Computed values

Task: estimate the HSE06 result for a tungsten-for-hafnium substitution in monoclinic hafnium oxide (net spin moment: 2 μB for charge 0, 3 μB for charge -1) (remark: such energies were too low in their lab check).
Answer: vertical photoionization energy (electron release from charge -1) 2.20 eV